RuCu3Al4 [Cmmm] was studied in MACE-MPA-0 (machine-learned potential), where its formation enthalpy equals -0.38 eV/atom.
Within RPA@PBEsol, Co2Al2Ge [P-3m1] (remark: doubtful: it includes the strain energy of another functional's geometry) is found to have a formation enthalpy of -0.33 eV/atom.
In experiments on LaN (Fm-3m), the formation enthalpy is -72 kcal/mol, or -1.56 eV/atom (298 K). LaN [P6_3/mmc] was studied in PBEsol, where its formation enthalpy equals -1.31 eV/atom.
Na2SrCdCl6 [Fm-3m] was studied in r2SCAN, where its formation enthalpy equals -1.89 eV/atom.
Within LDA, CaCuTeF [P4/nmm] is found to have a formation enthalpy of -2.06 eV/atom.
chalcopyrite MgSiAs2 [I-42d] was studied in r2SCAN, where its formation enthalpy equals -0.42 eV/atom.
Lu2PdAg [P4/mmm] was studied in r2SCAN, where its formation enthalpy equals -0.64 eV/atom.
Within PET-OMAD-S (machine-learned potential), Nb4Ta3Mo2 [P-3m1] is found to have a formation enthalpy of -0.04 eV/atom.
Within SevenNet-l3i5 (machine-learned potential), RhNiSi2 [P4mm] (remark: doubtful: it relaxed to a cell whose proportions differ from the given one's by over 8%) is found to have a formation enthalpy of -0.57 eV/atom.
Y2HfNiCu2Al3 [Amm2] was studied in PBEsol, where its formation enthalpy equals -0.49 eV/atom.
Mg2AsH [R-3m] was studied in r2SCAN, where its formation enthalpy equals -0.28 eV/atom.
Within LDA, Hf2MoRu [P4/mmm] is found to have a formation enthalpy of -0.41 eV/atom.
Within RPA@r2SCAN, SrCo2Sn2 [I4/mmm] is found to have a formation enthalpy of -0.20 eV/atom.
Au2Cd3 [R-3m] was studied in PBEsol, where its formation enthalpy equals -0.08 eV/atom.
Within HSE06, Sr2Ni3P4 [P-4m2] (remark: doubtful: it includes the strain energy of another functional's geometry) is found to have a formation enthalpy of -0.75 eV/atom.
Within HSE06, Sr2Sb2O7 [Imma] is found to have a formation enthalpy of -2.15 eV/atom.
Ni4MnGe3 [Im-3m] was studied in mBEEF (remark: not the ground state), where its formation enthalpy equals -0.25 eV/atom.
Rb2SBr6 [Fm-3m] was studied in PET-OMat-S (machine-learned potential), where its formation enthalpy equals -0.95 eV/atom.
LaPt2CuSi2 [P-3m1] was studied in OFR2 (remark: doubtful: it includes the strain energy of another functional's geometry), where its formation enthalpy equals -0.85 eV/atom.
In5N2PSbAs [Cm] was studied in PBEsol, where its formation enthalpy equals 0.07 eV/atom.
Ga7P2As3Sb2 [R3m] was studied in HSE06, where its formation enthalpy equals -0.37 eV/atom.
Within WC, MnFeO3 [R3] (remark: doubtful: it includes the strain energy of another functional's geometry) is found to have a formation enthalpy of -1.68 eV/atom.
Within WC, PdHgS2 [P3m1] (remark: doubtful: it includes the strain energy of another functional's geometry) is found to have a formation enthalpy of -0.17 eV/atom.
TlAlS2 [I-4m2] was studied in revTPSS, where its formation enthalpy equals -0.84 eV/atom.
Within SG4, BaGa4Al3 [P4/mmm] is found to have a formation enthalpy of -0.22 eV/atom.
Within PET-OMat-S (machine-learned potential), Nb3In [P4/mmm] is found to have a formation enthalpy of -0.02 eV/atom.
Zn2PbO4 [Cmmm] was studied in r2SCAN, where its formation enthalpy equals -1.35 eV/atom.
LiLaAg2P2 [P-3m1] was studied in HSE06, where its formation enthalpy equals -0.81 eV/atom.
Within HSE06, Ir4Ni [I4/m] is found to have a formation enthalpy of 0.06 eV/atom.
Within r2SCAN, Hf2SnGeO8 [Cmmm] is found to have a formation enthalpy of -2.85 eV/atom.
Mo2SnP [Pmn21] was studied in HSE06, where its formation enthalpy equals -0.16 eV/atom.
Within optB88-vdW, Na2TlGaSe6 [Cm] (remark: doubtful: it includes the strain energy of another functional's geometry) is found to have a formation enthalpy of -0.43 eV/atom.